First-principles data

Formula  Space group  Case  Functional  Remark  Result  measured
In$_2$GeS  I$\bar{4}$2d  (110) facet, t$_{film}$ = 4.2 Å  HSE06  -  computed smallest direct gap 2.179 eV  -
Zn$_5$S$_3$Se$_2$  Imm2  (010) facet, t$_{film}$ = 9.7 Å  PBEsol  -  computed smallest direct gap 1.946 eV  -
B7N4P3  Cm  sheet, 2 layers  HSE06+D3  -  computed smallest direct gap 1.865 eV  -
Ag$_2$HgSiS$_3$Te  Cm  (010) facet, t$_{film}$ = 11.9 Å  HSE06  -  computed smallest direct gap 1.969 eV  -
RbCaSb  -  (100) thin film, thickness ≈ 11 Å, Mg substituted for the outermost Ca  r2SCAN  -  computed smallest direct gap 1.423 eV  -
PoGa$_2$Se$_4$  I4/m  (100) facet, t$_{film}$ = 11.3 Å  r2SCAN  -  computed smallest direct gap 1.410 eV  -
Sr2CeO4  Pbam  (010) surface, 15.4 Å film  HISS+SOC  -  computed smallest direct gap 4.695 eV  -
CaTiN$_2$  Pmmn  (100) facet, t$_{film}$ = 7.2 Å  PBEsol  -  computed smallest direct gap 1.781 eV  -
Ga$_2$BN$_3$  Imm2  (100) facet, t$_{film}$ = 5.9 Å  HSE12s  -  computed smallest direct gap 3.582 eV  -
Ca$_2$HfO$_4$  Pbam  -  HSE06  -  computed smallest direct gap 5.477 eV  -
Ag$_2$AuVS$_4$  I$\bar{4}$2m  (100) facet, t$_{film}$ = 13.8 Å  HSEsol+SOC  -  computed smallest direct gap 0.636 eV  -
Fr$_2$Se$_3$  Cmc2$_1$  (110) facet, t$_{film}$ = 19.5 Å  HSE06  -  computed smallest direct gap 1.920 eV  -
Ge5Si4C  R3m  (11-20) surface, 3.8 Å film  HSE06  -  computed smallest direct gap 0.422 eV  -
GaAlSeS  P$\bar{3}$m1  2D slab, 4 ML  HISS  -  computed smallest direct gap 3.505 eV  -
K$_6$AsBi  P$\bar{6}$m2  (11$\bar{2}$0) facet, t$_{film}$ = 14.9 Å  HSE06  -  computed smallest direct gap 0.280 eV  -
MgCd2Hg2S5  I-4m2  (100) surface, 8.3 Å film  HSE06  -  computed smallest direct gap 2.259 eV  -
SnPt$_3$S$_8$  P2/m  2D slab, 3 ML  HSE12s  -  computed smallest direct gap 2.300 eV  -
SrYAgSSe$_2$  Cmcm  (110) facet, t$_{film}$ = 3.9 Å  MS1  -  computed smallest direct gap 1.586 eV  -
InI$_2$ (indium(II) iodide)  -  (001) thin film, thickness ≈ 11 Å, Cl substituted for the outermost I  r2SCAN  -  computed smallest direct gap 2.518 eV  -
Al$_3$As$_2$Sb  Pmn2$_1$  -  sX-LDA  -  computed smallest direct gap 1.033 eV; hole mass (harmonic mean over directions) 0.334 m_e  -
HgTeCl  P$\bar{1}$  -  GW (G₀W₀@r²SCAN)  -  computed smallest direct gap 1.763 eV  -
Ca$_2$AuBi  Fm$\bar{3}$m  -  HSE06  doubtful: the gap is so narrow that the bands may be crossed or inverted  computed smallest direct gap 0.061 eV  -
KSrRhH$_6$  F$\bar{4}$3m  (110) facet, t$_{film}$ = 8.1 Å  HSE06  -  computed smallest direct gap 4.292 eV  -
Ag$_2$CdSiSeTe$_3$  Cm  (010) facet, t$_{film}$ = 17.5 Å  TASK  -  computed smallest direct gap 1.572 eV  -
Ga$_2$SeS  Cm  -  vdW-DF-cx  -  computed smallest direct gap 1.353 eV  -
TiSiO$_4$ (titanium orthosilicate)  P$\bar{4}$2$_1$m  -  optB86b-vdW+U  -  computed smallest direct gap 2.103 eV  -
ZrGeO$_4$ (zirconium orthogermanate)  I4$_1$/amd  -  HSE06  -  computed smallest direct gap 6.367 eV  -
MgZn$_3$SSe$_3$  P3m1  (11$\bar{2}$0) facet, t$_{film}$ = 4.0 Å  HSE06  -  computed smallest direct gap 3.926 eV  -
HgSe (mercuric selenide)  Pmn2$_1$  -  sX-LDA  -  computed smallest direct gap 0.532 eV  HgSe (F-43m): band gap 0.0 eV (zero-gap material)
Rb5Cl4I  C2/m  -  GW (G₀W₀@PBE)  -  computed smallest direct gap 6.109 eV  -
In$_2$GaP$_2$As  Cm  -  PBEsol  -  computed smallest direct gap 0.382 eV  -
HgAsP  R3m  (11$\bar{2}$0) facet, t$_{film}$ = 5.1 Å  r2SCAN  -  computed smallest direct gap 2.006 eV  -